Simulation summary

Calculations on holes in CuGaTeSe (space group Cc) with HSE06+SOC yield a (PF/τ)_max (300 K) of 5.9 ×10¹⁰ W/(m K² s), a (PF/τ)_max (600 K) of 23 ×10¹⁰ W/(m K² s) and a (PF/τ)_max (900 K) of 45 ×10¹⁰ W/(m K² s).
With r²SCAN+rVV10 and r²SCAN, we obtain for BaCaMgAs2 (space group Cmc21) a frequency of the most intense Raman mode of 114 1/cm, a percent area of the most intense Raman band of 15, an absolute Raman scattering efficiency of the strongest line of 470 ×10⁻⁹ per cm per sr, a differential Raman cross section per unit volume summed over all lines of 3200 ×10⁻⁹ per cm per sr and an average high-frequency dielectric constant ε_∞ of 8.09.
With HSE06+SOC, we obtain for ordered CdSnAs1.5P0.5 (space group C2) an undoped electrical conductivity over relaxation time at 300 K of 4.6e-05 ×10¹⁸ per Ω m s, an undoped electrical conductivity over relaxation time at 600 K of 0.019 ×10¹⁸ per Ω m s and an undoped electrical conductivity over relaxation time at 900 K of 0.18 ×10¹⁸ per Ω m s.
Calculations on Ta5As4 (space group I4/m) with PBEsol+SOC yield a ρ(300 K) of 54.0 μΩ cm.
With r2SCAN, we obtain for Al2MoO6 (space group P42/mnm) a largest phonon frequency in the Brillouin zone of 873 1/cm, a mean phonon frequency of 446 1/cm, a Debye temperature from the mean phonon frequency of 855 K, a maximum phonon gap of 0 1/cm, a ZPVE of 82.9 meV per atom and a specific heat capacity at constant volume c_V (T = 298 K) of 0.624 J g⁻¹ K⁻¹.
Calculations on hexagonal perovskite Ba3MgSb2O9 (absolute temperature 300 K) with r2SCAN yield an intragranular κ_lat along the a axis (grain size 100 nm) of 2.5 W/(m·K), an intragrain lattice thermal conductivity along b for a grain size of 100 nm of 2.5 W/(m·K) and a grain-interior phonon thermal conductivity parallel to c at 100 nm grain size of 2.7 W/(m·K).
With r²SCAN+SOC, we obtain for electrons in BaY2F8 (space group C2/m) a S (300 K, doping 1e+18 cm⁻³) of -525 μV/K, a S (300 K, doping 1e+19 cm⁻³) of -330 μV/K, a S (300 K, doping 1e+20 cm⁻³) of -160 μV/K and a S (300 K, doping 1e+21 cm⁻³) of -80 μV/K.
Calculations on holes in ordered Ba0.5Sr0.5Te (space group R-3m) with r²SCAN+SOC yield a S (600 K, doping 1e+18 cm⁻³) of 569 μV/K, a S (600 K, doping 1e+19 cm⁻³) of 372 μV/K, a S (600 K, doping 1e+20 cm⁻³) of 187 μV/K and a S (600 K, doping 1e+21 cm⁻³) of 67 μV/K.
With r2SCAN, we obtain for PdNb2O6 (space group C2/c) a root-mean-square displacement of Pd along one axis at 0 K of 0.036 Å, a root-mean-square displacement of Nb along one axis at 0 K of 0.033 Å and a root-mean-square displacement of O along one axis at 0 K of 0.056 Å.
With r²SCAN+SOC, we obtain for electrons in rock-salt SrTe (space group Fm-3m) a S (900 K, doping 1e+18 cm⁻³) of -625 μV/K, a S (900 K, doping 1e+19 cm⁻³) of -428 μV/K, a S (900 K, doping 1e+20 cm⁻³) of -235 μV/K and a S (900 K, doping 1e+21 cm⁻³) of -82 μV/K.
With r2SCAN, we obtain for Cr (space group Im-3m) a mean on-site interatomic force constant (IFC) for Cr of 177 N/m.
Calculations on AgBiZrS4 (space group Imma) with r2SCAN yield an average energy of the polar longitudinal-optic modes of 31 meV.
With r2SCAN, we obtain for TmRh3B (space group Pm-3m) an absolute Raman scattering efficiency of the strongest line of 0 ×10⁻⁹ per cm per sr and a differential Raman cross section per unit volume summed over all lines of 0 ×10⁻⁹ per cm per sr.
With r2SCAN, we obtain for Li2Si3O7 (space group Pbcm) (at 600 K) a force from third-order IFCs as % of that from second-order IFCs at classical thermal displacements of 20, a Γ_4ph as a percentage of Γ_total for heat-carrying phonons of 32 and a percentage of lattice thermal conductivity from wave-like tunnelling of 42.
With HSE06, we obtain for Na2Sn(C2O4)2 (space group C2/c) a high-frequency relative permittivity of 2.71, a n of 1.65, a birefringence magnitude of 0.125, a reflectance R (hν < E_g) of 0.060 and an α_e of 16.3 Å³ per formula unit.
Calculations on holes in LaYO2Se (space group P21/m) with r²SCAN+SOC yield a S (300 K, doping 1e+18 cm⁻³) of 534 μV/K, a S (300 K, doping 1e+19 cm⁻³) of 337 μV/K, a S (300 K, doping 1e+20 cm⁻³) of 158 μV/K and a S (300 K, doping 1e+21 cm⁻³) of 42 μV/K.